Computed values

1. W5FeB18 [P3m1, trigonal]: DFT-r2SCAN crystal density 8.99 g/cm3, formation energy ΔEcp relative to the most competing phases 77 meV per atom, cohesive energy (E_coh) 6.70 eV atom⁻¹, total DOS at the Fermi energy 0.15 per eV per atom
2. La2Ti2O7 [Cmc21], (100) surface: DFT-r2SCAN adsorption energy of the undissociated H2 molecule with the r²SCAN meta-GGA -0.12 eV
3. MoBe4(103) surface [I4/mmm, tetragonal]: DFT-r2SCAN γ_surf 2.94 J/m²
4. LaMg3Rh(001) surface [P2_1/m, monoclinic]: DFT-r2SCAN work function φ 3.66 eV
5. BaBi2O6 [P-31m, trigonal]: DFT-r2SCAN crystal density 6.88 g/cm3, formation energy ΔEcp relative to the most competing phases -10 meV per atom, cohesive energy (E_coh) 4.12 eV atom⁻¹
6. Cu7Ga5 [P-1, triclinic]: DFT-r2SCAN volume 12.9 Å³/atom
7. BaBi2S4 [P-6, hexagonal]: r²SCAN+rVV10 crystal density 6.02 g/cm3, formation energy ΔEcp relative to the most competing phases -60 meV per atom, cohesive energy (E_coh) 3.89 eV atom⁻¹
8. GeNbTe6 [P-1, triclinic]: r²SCAN+rVV10 magnetic moment per atom 0.00 μB per atom
9. Ba5SnIr4O18 [P1, triclinic]: DFT-r2SCAN (remark: the magnetic order is undecided) magnetic moment per atom 0.14 μB per atom
10. Y5S2 [C2/c, monoclinic]: DFT-r2SCAN volume 26.2 Å³/atom
11. BaAuAs [P6_3/mmc, hexagonal]: DFT-r2SCAN K0 58 GPa
12. AlTi4N3(10-10) surface [P6_3/mmc, hexagonal]: DFT-r2SCAN meta-GGA (r2SCAN) adsorption energy for *H -0.82 eV, meta-GGA (r2SCAN) adsorption energy for *N -2.06 eV, r2SCAN adsorption energy of H relative to that of N 1.244 eV
13. ordered HfSe1.5S1.5 [Pm, monoclinic]: r²SCAN+D4 shear modulus μ 21 GPa, Young's modulus 53 GPa
14. Zr12AgAl3 [P4/mmm, tetragonal]: DFT-r2SCAN volume 21.0 Å³/atom
15. Cu9Al27As18Se17S [Pmm2, orthorhombic]: r²SCANh volume 22.1 Å³/atom
16. CaGe3O4 [P-62c, hexagonal]: DFT-r2SCAN magnetic moment per atom 0.00 μB per atom
17. OsAl(210) surface [Pm-3m, cubic]: DFT-r2SCAN work function φ 4.56 eV
18. La2Ni2In [P4/mbm], (201) surface: DFT-r2SCAN meta-GGA (r2SCAN) adsorption energy for *H -0.68 eV, meta-GGA (r2SCAN) adsorption energy for *S -2.66 eV, r2SCAN adsorption energy of H relative to that of S 1.98 eV
19. AgCdInS3 [Cm, monoclinic]: HSE06 with spin-orbit coupling where it matters, at 300 K hole density-of-states effective mass (HSE06) 2.68 m₀
20. Zr4Cu3(110) surface [I4/mmm, tetragonal]: DFT-r2SCAN work function φ 3.95 eV
21. antifluorite Li2O: DD-RSH-CAM calculated energy gap 9.12 eV [measured: band gap = 8.0 eV (single crystal)]
22. Y2IrCu3 [P21/m], no spin: DFT-r2SCAN crystal density 8.63 g/cm3, cohesive energy (E_coh) 4.93 eV atom⁻¹, total DOS at the Fermi energy 0.476 per eV per atom
23. Sr7MgHg8S16 [P-1, triclinic]: HSEsol calculated fundamental gap including spin–orbit effects 3.08 eV, crystal density 4.95 g/cm3, formation energy ΔEcp relative to the most competing phases 70 meV per atom
24. NaCN2H [Pbcm, orthorhombic]: DFT-HSE06 HSE06 frequency of the strongest IR mode 2202 cm-1, HSE06 integrated intensity of the strongest infrared band 1185 km/mol per formula unit, HSE06 total integrated infrared absorption intensity per unit volume 38.31 km/mol per Å³, HSE06 IR intensity ratio I_max/ΣI 51 %, highest zone-centre vibrational wavenumber from HSE06, excluding the LO shift 3515 cm-1